Simulation summary

N diffusion along the coincidence interface of Rh(111) with TiN(001), matched at 16:11 surface cells, rotated by 4.3°, TiN strained by 2.4% and -0.8% by GGA-PBEsol (remark: the same calculation in r2SCAN missed its lab check; an idealized interface) → relative energy of substitutional N, referenced to the most stable N state there 0.99 eV, interstitial N energy relative to the most stable N site there 0.00 eV
diffusion of N along the fcc Cu Σ5 (210)[001] symmetric tilt GB by r²SCAN (remark: this method missed its lab check) → relative energy of substitutional N, referenced to the most stable N state there 0.42 eV, interstitial N energy relative to the most stable N site there 0.00 eV